Within r2SCAN, a (111) slab of antiperovskite Fe3RhN (outermost layer N, subsurface Fe3Rh) is found to have a work function φ of 5.66 eV.

Within r2SCAN, a (110) slab of δ-FeAl3Si2 (Pbcn) (outermost layer Al2Si2, subsurface Al) is found to have a work function φ of 4.61 eV.

A (10-10) slab of α-titanium aluminum carbide 312 (outermost layer TiC, subsurface TiC) was studied in r2SCAN, where its work function φ equals 4.09 eV.

A (110) slab of C15b HfNi5 (outermost layer 2 Ni, subsurface HfNi3) was studied in r2SCAN, where its work function φ equals 4.24 eV.

A (100) slab of tetragonal Mn13Si3 (P4mm) (outermost layer a half layer of Mn2Si2, subsurface 4 Mn) was studied in r2SCAN, where its work function φ equals 4.16 eV.

Within r2SCAN, a (011) slab of orthorhombic Mn2CoGa (Imm2) (outermost layer Mn, subsurface Ga) is found to have a work function φ of 3.84 eV.

A (011) slab of orthorhombic YCoC2 (Amm2) (outermost layer a half layer of Y, subsurface C) was studied in r2SCAN, where its work function φ equals 2.42 eV.

A (111) slab of C15 ZrMo2 (outermost layer 3 Mo, subsurface Zr) was studied in r2SCAN, where its work function φ equals 4.65 eV.

Within r2SCAN, a (01-15) slab of rhombohedral Hf2Ru3Sb2 (R3m) (outermost layer Sb, subsurface Ru and Hf) is found to have a work function φ of 4.24 eV.

A (0001) slab of hexagonal Sc2RuAl3 (P6_3/mmc) (outermost layer a half layer of Al, subsurface Sc) was studied in r2SCAN, where its work function φ equals 4.35 eV.

The (210) surface of Zr3TaC4 (Pm-3m) (ending in ZrTaC2 over Zr2C2) was studied in r2SCAN, where its work function φ equals 3.40 eV.

Within r2SCAN, a (001) slab of tetragonal Ta6MoIr (I4/mmm) (outermost layer a half layer of MoIr, subsurface 2 Ta) is found to have a work function φ of 3.97 eV.

A (100) slab of rocksalt lanthanum arsenide (Fm-3m) (outermost layer LaAs, subsurface LaAs) was studied in r2SCAN+rVV10, where its work function φ equals 3.85 eV.

A (10-11) slab of hexagonal BaAg5 (P6/mmm) (outermost layer a half layer of Ag, subsurface Ag and BaAg2) was studied in r2SCAN, where its work function φ equals 3.57 eV.

Within r2SCAN, a (101) slab of tetragonal SrCo2Ge2 (I4/mmm) (outermost layer a half layer of Sr, subsurface Co) is found to have a work function φ of 2.42 eV.

Within r2SCAN, a (001) slab of tetragonal dimolybdenum nitride (outermost layer Mo, subsurface N) is found to have a work function φ of 3.68 eV. Experiment gives Mo2N (phase not stated) a work function of 5.33 eV.